Calculated properties

| Crystal | System | Method | Remark | Result |
|---|---|---|---|---|
| C49-TiSi₂(010)/Si(001) interface with Y substituted for Ti | 1.69·10¹⁴ at./cm² | r2SCAN meta-GGA | the contact is strongly strained; a lone dopant may differ; an idealized interface; this method failed its lab check | energy of an interstitial in bulk Si relative to the main interface site 4.22 eV; relative energy of a dopant substituting for Ti in the 2nd atomic layer of C49-TiSi₂ (main interface site = 0) 0.00 eV; substitutional impurity energy on the Ti site in bulk C49-TiSi₂, relative to the main interface site 1.63 eV |
| C-for-As substitution at the Pd/GaAs interface, Pd(001) on GaAs(001) | 1.56·10¹⁴ at./cm² | HSE06 hybrid DFT | an idealized interface; the same calculation in r2SCAN failed its lab check on Si and Ge | energy difference ΔE (As site in the bulk-like region of GaAs minus main interfacial site) 0.91 eV; site energy w.r.t. the main interface site (substituting for As, 4th GaAs atomic layer) 0.43 eV; dopant energy on the As lattice site in the second GaAs atomic layer from the interface, relative to the primary interface site 0.00 eV |